Calculated properties

We ran RPBE//rev-vdW-DF2 on dissociation of adsorbed BH2OC(CH3)(CHC(CH3)(O)) into adsorbed BHOC(CH3)(CHC(CH3)(O)) and an adsorbed H atom on the (10-15) surface of Ru and found that its E_TS − E_IS, with the adsorbed reactant as initial state is 0.06 eV and its TS energy vs. gas-phase reactant is -1.04 eV.
When the reaction Mo(CO)2(NO)* → Mo(CO)2* + NO* on Mo(321) is calculated with RPBE//rev-vdW-DF2 (remark: the saddle has no imaginary mode on a rigid slab), the E_TS − E_IS, with the adsorbed reactant as initial state is 0.50 eV.